First-principles data

When rubidium thallium silver chloride (Rb4Tl3AgCl8) (R-3m, no. 166) is calculated with r2SCAN+rVV10, the occupied Ag 4d band center relative to the valence band maximum is -1.21 eV, the electron occupation of the 3p subshell per chlorine atom is 5.6 and the occupied Cl 3p band center relative to the valence band maximum is -1.66 eV.

We ran r2SCAN+rVV10 on KTlAgCl3 (P21/m) and found that its occupied Ag 4d band center relative to the valence band maximum is -2.12 eV, its electron occupation of the 3p subshell per chlorine atom is 5.6 and its occupied Cl 3p band center relative to the valence band maximum is -1.81 eV.

When K3SbSeS3 (R3c, no. 161) is calculated with r2SCAN+rVV10, the occupied Se 4p band center relative to the valence band maximum is -1.04 eV, the electron occupation of the 3p subshell per sulfur atom is 4.9 and the occupied S 3p band center relative to the valence band maximum is -1.33 eV.

We ran r2SCAN+rVV10 on Cs2SnI2Cl4 (I4/mmm, no. 139) and found that its occupied I 5p band center relative to the valence band maximum is -0.88 eV, its electron occupation of the 3p subshell per chlorine atom is 5.5 and its occupied Cl 3p band center relative to the valence band maximum is -2.17 eV.

When CsSbCl6 (C2/c, no. 15) is calculated with r2SCAN+rVV10, the occupied Cl 3p band center relative to the valence band maximum is -1.33 eV.

When CuIn3P2S2 (P-4m2, no. 115) is calculated with r2SCAN, the occupied P 3p band center relative to the valence band maximum is -3.32 eV, the electron occupation of the 3p subshell per sulfur atom is 4.8 and the occupied S 3p band center relative to the valence band maximum is -3.85 eV.

When Zn2Ge2AsP3 (C2, no. 5) is calculated with r2SCAN, the occupied As 4s band center relative to the valence band maximum is -10.91 eV, the electron occupation of the 4p subshell per arsenic atom is 3.9, the occupied As 4p band center relative to the valence band maximum is -2.94 eV, the electron occupation of the 3p subshell per phosphorus atom is 4.0 and the occupied P 3p band center relative to the valence band maximum is -3.30 eV.

We ran r2SCAN+rVV10 on cesium lithium protactinium telluride (Cs2Li2PaTe4) (C2/m, no. 12) and found that its occupied Te 5s band center relative to the valence band maximum is -10.70 eV, its electron occupation of the 5p subshell per tellurium atom is 4.8 and its occupied Te 5p band center relative to the valence band maximum is -2.16 eV.